Computed values

Mo3As in Pm-3n, on the lattice of Nb3As by PBEsol+DMFT -> theoretical band gap Eg 0.0 eV
TiZnO₃ in Pnma by revTPSS -> theoretical band gap Eg 2.4 eV [observed: TiZnO3 (R-3): band gap 3.1 eV]
NaDyS2 in R-3m by DFT-HSE06 -> theoretical band gap Eg 0.0 eV
InLaTe₂ in R3m by vdW-DF3-opt1 -> theoretical band gap Eg 0.3 eV